First-principles data

At the PBEsol on r²SCAN geometries level, an extra Mg atom in amorphous Zr41Si11N48 (relaxed from the largest voids, mean over sites) (remark: not checked against measurements; a learned potential made the glass; the glass settled further at some sites) shows a solution energy with bulk magnesium as the reference state of -0.04 eV.
According to PBEsol on rescaled r²SCAN geometries, a B interstitial defect (B$_{\mathrm{i}}$) in tungsten mononitride (WN) [Pm$\bar{3}$m] (lowest-energy site, B coordinated by 6 W, relative to α-rhombohedral B) (remark: not checked against measurements) has a heat of solution without zero-point correction of -0.21 eV.
According to RPBE on r²SCAN geometries, Rh at the Si position (RhSi) in tantalum disilicide (TaSi$_{2}$) [P6$_{2}$22] (remark: not checked against measurements) has a dissolution energy of Rh with elemental bulk Rh and Si as reference states of 0.52 eV.
At the RPBE on r²SCAN geometries level, Os on Al's site in Ti2AlN [P63/mmc] (remark: not checked against measurements) shows a dissolution energy of Os with elemental bulk Os and Al as reference states of 0.72 eV.
According to PBEsol on r²SCAN geometries, Ni interstitial in amorphous SiBCN with an H content of 8% (net charge +2, Fermi energy at midgap, cell average over ground-state sites) (remark: not checked against measurements; the glass is a bond-switching model; the guest binds to a flaw of the glass in some cells; an electronic state is unsure; the glass settled further in some cells; this method may prefer other sites) has a solution energy with bulk nickel as the reference state of 1.07 eV and a solution energy relative to an isolated Ni atom of -4.39 eV.
According to optB86b-vdW on r²SCAN geometries, Ir at the Ni position (IrNi) in trinickel silicide (Ni$_{3}$Si) [Pm$\bar{3}$m] (remark: not checked against measurements) has a dissolution energy of Ir with elemental bulk Ir and Ni as reference states of 0.44 eV.
According to r²SCAN+rVV10 on r²SCAN geometries, an extra W atom in amorphous Si2N2O (charge +2, Fermi level at mid-gap, mean over cells' lowest sites) (remark: not checked against measurements; a learned potential made the glass; the guest binds to a flaw of the glass in some cells) has a solution energy with bulk tungsten as the reference state of 4.94 eV and a solution energy relative to an isolated W atom of -3.41 eV.
According to PBEsol on r²SCAN geometries, an excess Ta atom in non-crystalline SiO$_{2}$ (net charge +1, Fermi energy at midgap, cell average over ground-state sites) (remark: not checked against measurements; a learned potential made the glass) has a solution energy with bulk tantalum as the reference state of 3.49 eV and a solution energy relative to an isolated Ta atom of -5.44 eV.
According to optB86b-vdW on r²SCAN geometries, Cd at the N position (CdN) in hafnium(III) nitride (HfN) [Fm$\bar{3}$m] (remark: not checked against measurements) has a defect formation energy of dissolved Cd, chemical potentials set by bulk Cd and N$_{2}$ of 10.28 eV.
At the r²SCAN level, Ti at the Rh position (TiRh) in rhodium aluminide (RhAl) [Pm$\bar{3}$m] (remark: not checked against measurements) shows a dissolution energy of Ti with elemental bulk Ti and Rh as reference states of 2.32 eV.
According to HSE06 on r²SCAN geometries, silver interstitial in hydrogenated SiCN glass, 21 at.% hydrogen (net charge +1, Fermi energy at midgap, cell average over ground-state sites) (remark: not checked against measurements; the glass is a bond-switching model; the guest binds to a flaw of the glass in some cells; the glass settled further in some cells) has a solution energy relative to an isolated Ag atom of -0.94 eV.
At the r²SCAN on r²SCAN+rVV10 geometries level, one H2 molecule in a-Na$_{2}$Si$_{2}$O$_{5}$ (most stable location in one simulation box, center-to-nearest-atom distance in undisturbed glass: 2.38 Å, shortest contact: H···O 2.15 Å) (remark: not checked against measurements; a learned potential made the glass) shows an incorporation energy relative to the isolated gas species (negative if bound) of -0.07 eV.
At the optB86b-vdW on r²SCAN geometries level, Mo at the Ir position (MoIr) in iridium monosilicide (IrSi) [Pnma] (remark: not checked against measurements) shows a dissolution energy of Mo with elemental bulk Mo and Ir as reference states of 1.31 eV.
At the r²SCAN level, Rh at the Nb position (RhNb) in niobium trialuminide (NbAl$_{3}$) [I4/mmm] (element-rich limits at μ$_{i}$ = μ$_{i}$(pure element) or where a vacancy formation energy reaches zero, other compounds neglected) (remark: not checked against measurements) shows a defect formation energy of dissolved Rh, Nb-rich chemical potentials, bulk Rh reference of 0.26 eV and a defect formation energy of dissolved Rh, Al-rich chemical potentials, bulk Rh reference of -1.66 eV.
According to r²SCAN, interstitial Nb in Ti3SiC2 [P63/mmc] (remark: not checked against measurements; a lower, disordered structure isn't counted; it pushes an atom of Ti off its site) has an E$_{sol}$(Nb) vs. bulk Nb of 2.51 eV.
According to r²SCAN+rVV10 on rescaled r²SCAN geometries, Cl trapped at a vacancy of Al in V2AlC [P63/mmc] (Cl next to 3 V, including the vacancy's formation, Cl taken from HCl with release of H2, removed Al referred to the pure element) (remark: not checked against measurements) has a heat of solution without zero-point correction of 3.33 eV and a ΔE$_{sol}$ (with r2SCAN ZPE correction) of 3.33 eV.
At the rev-vdW-DF2 on r²SCAN+rVV10 geometries level, one Ar atom in a-Sc$_{2}$O$_{3}$ (most stable location in one simulation box, center-to-nearest-atom distance in undisturbed glass: 2.06 Å, shortest contact: Ar···O 2.53 Å) (remark: not checked against measurements; a learned potential made the glass; bonds of the glass change) shows an incorporation energy relative to the isolated gas species (negative if bound) of 2.39 eV.
At the r²SCAN level, Mn on Pd's site in Pd2Si [P-62m] (the lowest of the inequivalent sites, rich limits set by the pure elements or spontaneous vacancies, ignoring other compounds) (remark: not checked against measurements) shows a defect formation energy of dissolved Mn, Pd-rich chemical potentials, bulk Mn reference of 0.43 eV and a defect formation energy of dissolved Mn, Si-rich chemical potentials, bulk Mn reference of -0.60 eV.
At the r²SCAN on r²SCAN+rVV10 geometries level, one Ne atom in amorphous LaAlO3 (at one cell's lowest site, centred 2.54 Å from the nearest atom of the undisturbed glass, closest contact Ne to O 2.65 Å) (remark: not checked against measurements; a learned potential made the glass) shows an incorporation energy relative to the isolated gas species (negative if bound) of 0.25 eV.
According to HSE06 on r²SCAN geometries, an extra Fe atom in amorphous Si3N4 (charge +1, Fermi level at mid-gap, mean over cells' lowest sites) (remark: not checked against measurements; a learned potential made the glass; the guest binds to a flaw of the glass in some cells) has a solution energy relative to an isolated Fe atom of -2.51 eV.
At the RPBE on r²SCAN geometries level, an In interstitial defect (In$_{\mathrm{i}}$) in titanium(IV) carbide (TiC) [Fm$\bar{3}$m] (remark: not checked against measurements; it pushes an atom of C off its site) shows an E$_{sol}$(In) vs. bulk In of 8.77 eV.
At the r²SCAN+rVV10 on rescaled r²SCAN geometries level, Cl trapped at a vacancy of V in vanadium(III) nitride (VN) [P$\bar{6}$m2] (Cl coordinated by 6 N and 3 V, vacancy formation energy included, Cl referenced to Cl$_{2}$ gas and removed V to elemental V) (remark: not checked against measurements) shows a heat of solution without zero-point correction of 9.55 eV and a ΔE$_{sol}$ (with r2SCAN ZPE correction) of 9.58 eV.
According to HSE06 on r²SCAN geometries, an excess Mo atom in non-crystalline Hf$_{2}$Si$_{2}$O$_{5}$N$_{2}$ (net charge +3, Fermi energy at midgap, cell average over ground-state sites) (remark: not checked against measurements; a learned potential made the glass) has a solution energy relative to an isolated Mo atom of -3.52 eV.
At the RPBE on r²SCAN geometries level, Sb at the Al position (SbAl) in Ru-Al compound Ru$_{2}$Al$_{3}$ [I4/mmm] (most stable of the symmetry-inequivalent sites, chemical-potential limits from the pure elements or the onset of spontaneous vacancies, other compounds neglected) (remark: not checked against measurements) shows a defect formation energy of dissolved Sb, Ru-rich chemical potentials, bulk Sb reference of 0.17 eV and a defect formation energy of dissolved Sb, Al-rich chemical potentials, bulk Sb reference of 1.29 eV.